First-principles data

A vacancy of Hf next to a vacancy of O in monoclinic HfO2 in P21/c (on the O site with 3 Hf neighbours at a mean 2.08 Å, net spin 0 μB at charge 0 and 1 μB at charge -1, in a metastable form at charge 0) was studied in DD-r²SCAN (remark: a lower electronic state was found; one charge is never the lowest (negative U); the carrier changes its orbital on the way; one vibration describes it poorly; from an extrapolated curve; such barriers missed their lab check, and real ones can be far lower), where its classical electron capture barrier at charge 0 from the configuration coordinate diagram equals 0.00 eV.